In-Ga-Zn oxide (amorphous, 5:1:3 metal atomic ratio), O atom (bonded to 1 In, 1 Ga and 2 Zn; 2.88 Å from the defect) at interstitial H (charge -1; as H on metal; nearest metals In at 1.8 Å, In at 2.0 Å, Zn at 2.5 Å, Zn at 2.7 Å and In at 2.9 Å); HSE06 on r²SCAN geometries (remark: such values missed their lab check; a learned potential made the glass; usually not the lowest form at this charge); C_Q(¹⁷O): -1.52 MHz
In-Ga-Zn oxide (amorphous, 1:4:1 metal atomic ratio), Ga atom (neighbours O at 1.77, 1.80 and 1.82 Å; nearest metal Zn at 3.12 Å; 2.39 Å from the defect) at an O vacancy (charge +2; the missing O was bonded to 1 In, 1 Ga and 1 Zn; nearest metals Ga at 2.4 Å, Zn at 2.6 Å, In at 2.6 Å, Ga at 2.8 Å and Ga at 2.9 Å); r²SCAN ΔSCF (remark: not checked against measurements; a learned potential made the glass; without the cell's charged background, about 0.2 eV higher per unit of positive charge); core-electron binding energy shift ΔCEBE of Ga 2p from the Ga mean in the defect-free film: 1.36 eV
4H-silicon carbide, pair made of a vanadium substitutional on Si and a Be substitutional on Si, 4H polytype, Si(h) and Si(k) sites, q = -2, S = 1/2, symmetry ~Cs; DD-PBE0 on HSE06 geometries; combined contribution of all beryllium atoms to the net spin magnetisation: -0.01 electrons; combined contribution of all carbon atoms to the net spin magnetisation: -0.06 electrons; combined contribution of all silicon atoms to the net spin magnetisation: 0.06 electrons; combined contribution of all vanadium atoms to the net spin magnetisation: 1.01 electrons
the reactant complex of the gas-phase ligand exchange ScHBr2 + AlH3 → ScH2Br + AlH2Br, singlet; r²SCAN-D4//ωB97X-D3(BJ) (remark: not checked against measurements); ΔH(298 K) relative to separated reactants: -194.4 kJ/mol
cubic yttrium oxide (space group Ia-3), Cl substitutional on O (Cl_O), defect charge 0, electron spin 1/2, point symmetry ~C1; DFT-HSE06; combined contribution of all chlorine atoms to the net spin magnetisation: 0.01 electrons; combined contribution of all oxygen atoms to the net spin magnetisation: 0.34 electrons; combined contribution of all yttrium atoms to the net spin magnetisation: 0.65 electrons
gaseous Cr(CO)3, name: tricarbonylchromium; r²SCAN-D4//ωB97X-D3(BJ) (remark: a ground state's spin is unsure); adiabatic electron affinity (AEA): 1.62 eV
bixbyite In2O3 (space group Ia-3), Te on O's site, net spin 1 μB at charge +3 and 0 μB at charge +2, in a metastable form at charge +3; DD-r²SCAN (remark: it has rearranged away from the named sites; one charge is never the lowest (negative U); the host also self-traps holes; such values missed their lab check); vertical luminescence energy for valence-band hole capture, initial defect charge +2: 0.21 eV; Franck-Condon photoionization energy for hole release from charge +3: 2.31 eV
cleavage of the Si–O bond in Si(OH)2F-OH by HF in combination with H3PO4, in aqueous solution, extra explicit H2O: 3, etchant: 1 mol/L, preassociated, mechanism: associative; r²SCAN-D4/SMD//B3LYP-D4 (remark: this method missed its lab check); Gibbs free energy of the product complex relative to the separated reactants at 25 °C: -9.2 kJ/mol